At the PET-MAD-S 1.6 (machine-learned potential) level, Rb2Li4PSb (Pmm2) shows an isotropic shear modulus μ (Hill approximation) of 11.96 GPa, a modulus of elasticity (Hill average) of 29.48 GPa, a Voigt-Reuss-Hill Poisson ratio ν_VRH of 0.232, a polycrystalline P-wave velocity of 3.531 km s⁻¹, a polycrystalline shear wave velocity of 2.085 km s⁻¹ and a Debye temperature from elastic constants of 230.7 K. According to DFT (PBEsol), BaCaAu2P2 (P-3m1) has an isotropic shear modulus μ (Hill approximation) of 38.83 GPa, a modulus of elasticity (Hill average) of 98.72 GPa, a C11 of 154.5 GPa, a C12 of 51.52 GPa, a C13 of 45.27 GPa and a C33 of 84.30 GPa. At the PET-OMat-S (machine-learned potential) level, CaAg3Ga (I4mm) shows an isotropic shear modulus μ (Hill approximation) of 7.57 GPa, a modulus of elasticity (Hill average) of 21.73 GPa, a C11 of 53.97 GPa, a C12 of 53.19 GPa, a C13 of 57.35 GPa and a C33 of 87.38 GPa. According to PET-OMat-S (machine-learned potential), Ti₄IrZn₃ (No. 123) has an isotropic shear modulus μ (Hill approximation) of 43.14 GPa, a modulus of elasticity (Hill average) of 116.8 GPa, a C11 of 216.8 GPa, a C12 of 65.16 GPa, a C13 of 117.1 GPa and a C33 of 159.9 GPa. At the MACE-MPA-0 (machine-learned potential) level, MgCd₃SeTe₂S (No. 6) shows an isotropic shear modulus μ (Hill approximation) of 14.13 GPa, a modulus of elasticity (Hill average) of 37.81 GPa, a maximum zone-centre vibrational frequency of the computational cell of 292.3 cm⁻¹, an alloy formation enthalpy from the Amm2 parent compounds MgCd₃SeTe₃ and MgCd₃SeS₃ of 24.34 meV/atom, a Voigt-Reuss-Hill Poisson ratio ν_VRH of 0.338 and a polycrystalline P-wave velocity of 3.484 km s⁻¹. According to PBE0-1/3, Sr₂ScSbO₆ (No. 12) has an isotropic shear modulus μ (Hill approximation) of 82.23 GPa, a modulus of elasticity (Hill average) of 211.8 GPa, a Voigt-Reuss-Hill Poisson ratio ν_VRH of 0.288, a polycrystalline P-wave velocity of 6.978 km s⁻¹, a polycrystalline shear wave velocity of 3.810 km s⁻¹ and a Debye temperature from elastic constants of 540.3 K. According to PET-MAD-S 1.6+D3(BJ) (machine-learned potential), ZnBiInS₄ (No. 74) has an isotropic shear modulus μ (Hill approximation) of 24.77 GPa, a modulus of elasticity (Hill average) of 66.49 GPa, a Voigt-Reuss-Hill Poisson ratio ν_VRH of 0.342, a polycrystalline P-wave velocity of 4.386 km s⁻¹, a polycrystalline shear wave velocity of 2.148 km s⁻¹ and a Debye temperature from elastic constants of 253.0 K. At the PET-MAD-S 1.6 (machine-learned potential) level, Rh7Al (Fm-3m) shows an isotropic shear modulus μ (Hill approximation) of 134.3 GPa, a modulus of elasticity (Hill average) of 338.8 GPa, a C11 of 365.2 GPa, a C12 of 172.5 GPa, a C44 of 167.7 GPa and a Voigt-Reuss-Hill Poisson ratio ν_VRH of 0.262. At the MACE-MPA-0+D3(BJ) (machine-learned potential) level, Sc₂OS₂ (No. 36) shows an isotropic shear modulus μ (Hill approximation) of 49.69 GPa, a modulus of elasticity (Hill average) of 129.5 GPa, a Voigt-Reuss-Hill Poisson ratio ν_VRH of 0.303, a polycrystalline P-wave velocity of 7.055 km s⁻¹, a polycrystalline shear wave velocity of 3.752 km s⁻¹ and a Debye temperature from elastic constants of 495.4 K. According to DFT (PBEsol), In₃Al₂P₃Sb₂ (No. 160) has an isotropic shear modulus μ (Hill approximation) of 28.02 GPa, a modulus of elasticity (Hill average) of 72.63 GPa, a C11 of 100.0 GPa, a C12 of 41.29 GPa, a C13 of 33.90 GPa and a C33 of 115.7 GPa. At the MACE-MPA-0 (machine-learned potential) level, TiMnIrNi (No. 47) (remark: not the ground state) shows an isotropic shear modulus μ (Hill approximation) of 95.45 GPa, a modulus of elasticity (Hill average) of 244.8 GPa, a Voigt-Reuss-Hill Poisson ratio ν_VRH of 0.282, a polycrystalline P-wave velocity of 5.383 km s⁻¹, a polycrystalline shear wave velocity of 2.965 km s⁻¹ and a Debye temperature from elastic constants of 412.9 K. At the PET-OMAD-S (machine-learned potential) level, InGa₄As₅ (No. 82) shows an isotropic shear modulus μ (Hill approximation) of 33.12 GPa, a modulus of elasticity (Hill average) of 84.08 GPa, a C11 of 97.77 GPa, a C12 of 37.75 GPa, a C13 of 46.35 GPa and a C33 of 90.66 GPa. At the DFT (PBEsol) level, Cd₂AsI (No. 122) shows an isotropic shear modulus μ (Hill approximation) of 10.31 GPa, a modulus of elasticity (Hill average) of 28.04 GPa, a C11 of 39.76 GPa, a C12 of 29.21 GPa and a C13 of 29.33 GPa. At the SevenNet-0 (machine-learned potential) level, SrCdO₂ (No. 62) shows an isotropic shear modulus μ (Hill approximation) of 39.31 GPa, a modulus of elasticity (Hill average) of 103.0 GPa, a Voigt-Reuss-Hill Poisson ratio ν_VRH of 0.310, a polycrystalline P-wave velocity of 4.831 km s⁻¹, a polycrystalline shear wave velocity of 2.536 km s⁻¹ and a Debye temperature from elastic constants of 336.8 K. At the DFT (PBEsol) level, Rb₂HfCl₄Br₂ (No. 87) shows an isotropic shear modulus μ (Hill approximation) of 4.83 GPa, a modulus of elasticity (Hill average) of 12.45 GPa, a C11 of 18.72 GPa, a C12 of 4.62 GPa and a C13 of 6.68 GPa. According to DFT (PBEsol), CsBiTe₂ (No. 166) has an isotropic shear modulus μ (Hill approximation) of 14.61 GPa, a modulus of elasticity (Hill average) of 37.16 GPa, a C11 of 46.37 GPa, a C12 of 12.69 GPa and a C13 of 19.81 GPa. At the PET-OMat-S (machine-learned potential) level, Mn₂Ni₃Ag (No. 123) shows an isotropic shear modulus μ (Hill approximation) of 40.58 GPa, a modulus of elasticity (Hill average) of 111.1 GPa, a C11 of 156.4 GPa, a C12 of 141.1 GPa, a C13 of 130.5 GPa and a C33 of 151.5 GPa. At the PET-OMat-S (machine-learned potential) level, AlB₃As₂P₂ (No. 42) shows an isotropic shear modulus μ (Hill approximation) of 87.97 GPa, a modulus of elasticity (Hill average) of 211.5 GPa, a maximum zone-centre vibrational frequency of the computational cell of 687.4 cm⁻¹, an alloy formation enthalpy from the P4̄m2 parent compounds B₂AsP and Al₂AsP of 171.0 meV/atom, a Voigt-Reuss-Hill Poisson ratio ν_VRH of 0.202 and an empirically estimated Vickers hardness of 13.28 GPa. At the MACE-MPA-0 (machine-learned potential) level, LaIrRh (No. 74) shows an isotropic shear modulus μ (Hill approximation) of 42.01 GPa, a modulus of elasticity (Hill average) of 115.5 GPa, a Voigt-Reuss-Hill Poisson ratio ν_VRH of 0.375, a polycrystalline P-wave velocity of 4.107 km s⁻¹, a polycrystalline shear wave velocity of 1.837 km s⁻¹ and a Debye temperature from elastic constants of 230.0 K. At the PET-MAD-S 1.6 (machine-learned potential) level, Rh₂CuAl₃ (No. 156) shows an isotropic shear modulus μ (Hill approximation) of 69.38 GPa, a modulus of elasticity (Hill average) of 177.6 GPa, a C11 of 213.8 GPa, a C12 of 77.41 GPa, a C13 of 88.34 GPa and a C33 of 291.3 GPa. At the r2SCAN+rVV10 level, Sn₃GeSe₈ (No. 10) shows an isotropic shear modulus μ (Hill approximation) of 20.04 GPa, a modulus of elasticity (Hill average) of 50.14 GPa and a Voigt-Reuss-Hill Poisson ratio ν_VRH of 0.251. At the PET-OMAD-S (machine-learned potential) level, Hf2AuB2 (Cmmm) shows an isotropic shear modulus μ (Hill approximation) of 97.21 GPa, a modulus of elasticity (Hill average) of 245.3 GPa, a Voigt-Reuss-Hill Poisson ratio ν_VRH of 0.262, a polycrystalline P-wave velocity of 4.614 km s⁻¹, a polycrystalline shear wave velocity of 2.620 km s⁻¹ and a Debye temperature from elastic constants of 364.2 K. According to PET-OMat-S (machine-learned potential), K₄Na₂Li₂Te₃Se (No. 42) has an isotropic shear modulus μ (Hill approximation) of 10.18 GPa, a modulus of elasticity (Hill average) of 25.75 GPa, a maximum zone-centre vibrational frequency of the computational cell of 270.8 cm⁻¹, an alloy formation enthalpy from the P4̄m2 parent compounds K₂NaLiTe₂ and K₂NaLiSe₂ of 6.869 meV/atom, a Voigt-Reuss-Hill Poisson ratio ν_VRH of 0.264 and a polycrystalline P-wave velocity of 3.290 km s⁻¹. According to PET-MAD-S 1.6 (machine-learned potential), CsYTe₂ (No. 194) has an isotropic shear modulus μ (Hill approximation) of 17.70 GPa, a modulus of elasticity (Hill average) of 44.01 GPa, a C11 of 49.32 GPa, a C12 of 15.78 GPa, a C13 of 18.29 GPa and a C33 of 54.23 GPa. At the DFT (PBEsol) level, In₃GaAl₂Sb₆ (No. 156) shows an isotropic shear modulus μ (Hill approximation) of 23.07 GPa, a modulus of elasticity (Hill average) of 59.41 GPa, a C11 of 80.09 GPa, a C12 of 34.38 GPa, a C13 of 23.98 GPa and a C33 of 94.26 GPa. According to PET-OMat-S (machine-learned potential), Sc₄HfZrN₄ (No. 12) has an isotropic shear modulus μ (Hill approximation) of 92.82 GPa, a modulus of elasticity (Hill average) of 229.6 GPa, a maximum zone-centre vibrational frequency of the computational cell of 507.9 cm⁻¹, an alloy formation enthalpy from the Immm parent compounds Sc₂ZrN₂ and Sc₂HfN₂ of 0.533 meV/atom, a Voigt-Reuss-Hill Poisson ratio ν_VRH of 0.237 and a polycrystalline P-wave velocity of 6.750 km s⁻¹. According to PET-OMAD-S (machine-learned potential), RuCuAl₆ (No. 65) has an isotropic shear modulus μ (Hill approximation) of 31.36 GPa, a modulus of elasticity (Hill average) of 85.14 GPa, a Voigt-Reuss-Hill Poisson ratio ν_VRH of 0.357, a polycrystalline P-wave velocity of 5.546 km s⁻¹, a polycrystalline shear wave velocity of 2.614 km s⁻¹ and a Debye temperature from elastic constants of 357.0 K. At the SevenNet-0 (machine-learned potential) level, YLuV2O8 (I-4) shows an isotropic shear modulus μ (Hill approximation) of 52.66 GPa, a modulus of elasticity (Hill average) of 140.7 GPa, a C11 of 232.1 GPa, a C12 of 115.0 GPa, a C13 of 98.60 GPa and a C33 of 203.2 GPa. At the SevenNet-l3i5+D3(BJ) (machine-learned potential) level, BaCaF₂ (No. 166) shows an isotropic shear modulus μ (Hill approximation) of 6.43 GPa, a modulus of elasticity (Hill average) of 18.13 GPa, a C11 of 49.23 GPa, a C12 of 38.13 GPa, a C13 of 23.13 GPa and a C33 of 43.09 GPa. At the Stillinger-Weber (force field) level, Cd₄ZnHgSe₆ (No. 1) shows an isotropic shear modulus μ (Hill approximation) of 28.98 GPa, a modulus of elasticity (Hill average) of 74.09 GPa, a maximum zone-centre vibrational frequency of the computational cell of 296.8 cm⁻¹, an alloy formation enthalpy from the Cc parent compounds Cd₂HgSe₃ and Cd₂ZnSe₃ of 2.383 meV/atom, a Voigt-Reuss-Hill Poisson ratio ν_VRH of 0.279 and a polycrystalline P-wave velocity of 3.927 km s⁻¹. According to PET-MAD-S 1.6 (machine-learned potential), Al₆NP₅ (No. 156) has an isotropic shear modulus μ (Hill approximation) of 46.22 GPa, a modulus of elasticity (Hill average) of 118.5 GPa, a C11 of 148.9 GPa, a C12 of 70.37 GPa, a C13 of 45.42 GPa and a C33 of 197.4 GPa. At the PET-MAD-S 1.6 (machine-learned potential) level, BaIr₂As₂ (No. 139) shows an isotropic shear modulus μ (Hill approximation) of 44.46 GPa, a modulus of elasticity (Hill average) of 114.0 GPa, a C11 of 190.0 GPa, a C12 of 62.63 GPa, a C13 of 50.38 GPa and a C33 of 109.5 GPa.